DFT results

With r2SCAN+SOC, we obtain for cubic NbPt3 (Pm-3m) (+1.5% [001] uniaxial strain, lateral dimensions fixed) a density of states within about 0.2 eV of the Fermi energy of 1.324 states/eV per atom, an average v_F of 2.303 10⁵ m/s, an energy difference ΔE with respect to the unstrained lattice of 3.863 meV/atom and a uniaxial normal stress (compression negative) of 5.140 GPa. With HSE06, we obtain for Ca2NiAu3Ga4 (P-4m2) (+1.2% biaxial strain in the (100) plane) a density of states within about 0.2 eV of the Fermi energy of 0.364 states/eV per atom and an average in-plane stress (σ_xx + σ_yy)/2 (tensile > 0) of 1.238 GPa. With PBEsol, we obtain for tetragonal Cr2PtPdNi2 (P4/mmm) (remark: not the ground state; doubtful) a density of states within about 0.2 eV of the Fermi energy of 1.040 states/eV per atom, a modulus of rigidity (Hill average) of 111.3 GPa, a polycrystalline Young's modulus (Hill) of 291.7 GPa, an elastic modulus C11 of 462.9 GPa, an elastic modulus C12 of 112.8 GPa and an elastic modulus C13 of 205.7 GPa. With PBEsol, we obtain for monoclinic Pd2NiSi4 (C2/m) (+1.6% strain applied along the [100] axis) (remark: doubtful: it relaxed to a cell whose proportions differ from the given one's by over 8%) a density of states within about 0.2 eV of the Fermi energy of 0.335 states/eV per atom, an energy difference ΔE with respect to the unstrained lattice of 0.917 meV/atom and a uniaxial normal stress (compression negative) of 1.166 GPa. Calculations on tetragonal Ti2Ir2Zn (P4/mbm) with TM yield a density of states within about 0.2 eV of the Fermi energy of 0.746 states/eV per atom. With r2SCAN, we obtain for NaNbF3 (Imma) (remark: doubtful: a missing or small moment may come from starting with too little spin, or none) a density of states within about 0.2 eV of the Fermi energy of 0.505 states/eV per atom. With HSE03, we obtain for monoclinic Ti2NbSiGe5 (C2) (at p = 4 GPa) a density of states within about 0.2 eV of the Fermi energy of 0.268 states/eV per atom. With vdW-DF, we obtain for tetragonal LaZr2Pd2 (I4/mmm) a density of states within about 0.2 eV of the Fermi energy of 0.837 states/eV per atom. Calculations on tetragonal Ta3Ru (P4/mmm) (-1.5% (001) biaxial strain) with PBEsol yield a density of states within about 0.2 eV of the Fermi energy of 0.464 states/eV per atom, an average v_F of 5.360 10⁵ m/s, an energy difference ΔE with respect to the unstrained lattice of 9.921 meV/atom and an average in-plane stress (σ_xx + σ_yy)/2 (tensile > 0) of -6.387 GPa. With r2SCAN, we obtain for orthorhombic AgIn5 (Cmmm) a density of states within about 0.2 eV of the Fermi energy of 0.407 states/eV per atom. Calculations on LaAu2Li2 (I4/mmm) (-1.6% biaxial strain in the (001) plane) with r2SCAN yield a density of states within about 0.2 eV of the Fermi energy of 0.459 states/eV per atom, an energy difference ΔE with respect to the unstrained lattice of 3.096 meV/atom and an average in-plane stress (σ_xx + σ_yy)/2 (tensile > 0) of -1.431 GPa. With r2SCAN, we obtain for La2Ni2SnSiAs2 (P4mm) (+0.5% biaxial strain in the (001) plane) a density of states within about 0.2 eV of the Fermi energy of 0.573 states/eV per atom, an energy difference ΔE with respect to the unstrained lattice of 0.561 meV/atom and an average in-plane stress (σ_xx + σ_yy)/2 (tensile > 0) of 0.758 GPa. Calculations on orthorhombic Co2Sn3Pb (Fmm2) with PBEsol yield a density of states within about 0.2 eV of the Fermi energy of 0.542 states/eV per atom, a modulus of rigidity (Hill average) of 54.70 GPa, a polycrystalline Young's modulus (Hill) of 140.5 GPa, a Poisson's ratio (Voigt–Reuss–Hill average) of 0.284, a longitudinal wave velocity of the polycrystalline aggregate of 4.203 km/s and a transverse wave speed c_T in a polycrystalline solid of 2.307 km/s. Calculations on monoclinic FeAuSb4 (P2/m) (-1.5% (001) biaxial strain) with v2-sregTM yield a density of states within about 0.2 eV of the Fermi energy of 0.415 states/eV per atom. With revTPSS, we obtain for cubic AgRu7 (Fm-3m) (lattice fixed to that of AgAl7) a density of states within about 0.2 eV of the Fermi energy of 1.629 states/eV per atom. Calculations on tetragonal Nb4CrMoB4 (P4/m) (lattice fixed to that of Nb4CrFeB4) with PBEsol+SOC yield a density of states within about 0.2 eV of the Fermi energy of 0.323 states/eV per atom. Calculations on tetragonal Pd6SiSb (P4/mmm) with r2SCAN yield a density of states within about 0.2 eV of the Fermi energy of 0.423 states/eV per atom. With OFR2, we obtain for rhombohedral ordered Al0.5Ga0.5 (R-3m) a density of states within about 0.2 eV of the Fermi energy of 0.387 states/eV per atom and an average v_F of 14.27 10⁵ m/s. With LDA, we obtain for monoclinic Ba2SnIn (Cm) (-3% strain applied along the [100] axis) a density of states within about 0.2 eV of the Fermi energy of 0.709 states/eV per atom and an average v_F of 3.478 10⁵ m/s. With PBEsol, we obtain for Cu3BiO4 (I-42m) a density of states within about 0.2 eV of the Fermi energy of 0.659 states/eV per atom, a spin polarisation near the Fermi level of -32.63 % and a largest single-site spin moment (m_max) of 0.225 μ_B. With r2SCAN, we obtain for orthorhombic Nb3SnC (Cmcm) a density of states within about 0.2 eV of the Fermi energy of 0.584 states/eV per atom. With LDA, we obtain for tetragonal Hf2MoGe2 (P4/mbm) a density of states within about 0.2 eV of the Fermi energy of 0.285 states/eV per atom. Calculations on rhombohedral SbBS (R-3m) with LDA yield a density of states within about 0.2 eV of the Fermi energy of 0.153 states/eV per atom. Calculations on monoclinic Cd4SnSTe2Se2 (C2/m) with AM05 yield a density of states within about 0.2 eV of the Fermi energy of 0.142 states/eV per atom. Calculations on rhombohedral Y4Zn2Al (R-3m) (lattice fixed to that of Ca4Zn2Al) with HSE06 yield a density of states within about 0.2 eV of the Fermi energy of 0.841 states/eV per atom. Calculations on tetragonal Hf3Te2 (I4/mmm) (+2.25% [100] uniaxial strain, lateral dimensions fixed) with optB88-vdW yield a density of states within about 0.2 eV of the Fermi energy of 0.480 states/eV per atom. Calculations on trigonal CoMn (P3m1) (+2.4% equibiaxial strain in (10-10), other strain components zero) with PBEsol yield a density of states within about 0.2 eV of the Fermi energy of 1.365 states/eV per atom, an average v_F of 2.482 10⁵ m/s, a spin polarisation near the Fermi level of -8.85 %, a largest single-site spin moment (m_max) of 1.418 μ_B, an energy difference ΔE with respect to the unstrained lattice of 19.03 meV/atom and an average in-plane stress (σ_xx + σ_yy)/2 (tensile > 0) of 11.81 GPa. Calculations on WAs2 (C2/m) with PBEsol yield a density of states within about 0.2 eV of the Fermi energy of 0.415 states/eV per atom. With r2SCAN-L, we obtain for tetragonal NiBiNO (P4/nmm) (at p = 12 GPa) a density of states within about 0.2 eV of the Fermi energy of 0.235 states/eV per atom. Calculations on trigonal CsTlTaCl6 (P3m1) (-3% (0001) biaxial strain) with PBEsol yield a density of states within about 0.2 eV of the Fermi energy of 0.918 states/eV per atom, an energy difference ΔE with respect to the unstrained lattice of 7.364 meV/atom and an average in-plane stress (σ_xx + σ_yy)/2 (tensile > 0) of -1.499 GPa. With rSCAN, we obtain for hexagonal NbB2 (+3.6% equibiaxial strain in (10-10), other strain components zero) a density of states within about 0.2 eV of the Fermi energy of 0.383 states/eV per atom and an average v_F of 7.648 10⁵ m/s. Calculations on tetragonal ordered Cu4Sn0.5Ge0.5 (P422) (+0.5% strain applied along the [110] axis) with PBEsol+SOC yield a density of states within about 0.2 eV of the Fermi energy of 0.273 states/eV per atom, an energy difference ΔE with respect to the unstrained lattice of 0.127 meV/atom and a uniaxial normal stress (compression negative) of 0.577 GPa.